First-principles data

Crystal	Space group	System	Method	Remark	Substitutional energy [eV]
tantalum tungsten nitride TaWN	P31m	S-on-N substitution (S_N) (site 2 of 2), substitution level 1/9	LDA	doubtful: it includes the strain energy of another functional's geometry	3.80
titanium niobium silicide TiNbSi	P31m	Mg-on-Ti substitution (Mg_Ti), substitution level 1/9	r2SCAN+SOC	doubtful: it includes the strain energy of another functional's geometry	0.91
ordered CdS0.5Se0.5	Pm	In-on-Cd substitution (In_Cd) (site 1 of 6), substitution level 1/12	r2SCAN+D3(BJ)-ATM	doubtful: it includes the strain energy of another functional's geometry	0.93
LaAl4	Immm	Hf substituting for La, 1 in 5	TM	doubtful: it includes the strain energy of another functional's geometry	2.53
Cd3Se2Te2Zn	Pm	Cl-on-Se substitution (Cl_Se) (next to 3 Cd and 1 Zn), substitution level 1/8	r2SCAN+SOC	doubtful: it includes the strain energy of another functional's geometry	0.84
ordered InAs0.4Sb0.6	Cm	Si-on-Sb substitution (Si_Sb) (site 2 of 3), substitution level 1/9	HSE06	doubtful	1.48
HgSSe2Zn2	P3m1	Ga-on-Hg substitution (Ga_Hg), substitution level 1/4	PBEsol	-	-0.27
beryllium copper tin telluride BeCu2SnTe4	I-4	As-on-Te substitution (As_Te), substitution level 1/16	PET-MAD-S 1.6+D3(BJ) (machine-learned potential)	-	0.54
Ge4Si3Sn5	P3m1	Pb-on-Si substitution (Pb_Si) (next to 3 Ge and 1 Sn), substitution level 1/9	PBEsol	-	-0.01
Y3PdAg2 intermetallic	P-3m1	Cd-on-Pd substitution (Cd_Pd), substitution level 1/6	HSE06	-	1.12
ordered In0.4Ga0.6Sb	F222	Hg-on-Ga substitution (Hg_Ga) (site 2 of 2), substitution level 1/9	r2SCAN+D3(BJ)	-	0.96
VZn3Ga3 intermetallic	R-3m	Ni-on-Zn substitution (Ni_Zn), substitution level 1/12	r2SCAN	-	-0.26